Simulation summary

Q: What does PET-OMat-S (machine-learned potential) give for NiCoFe (I4mm)?
A: The average volume per atom is 11.1 Å³ per atom.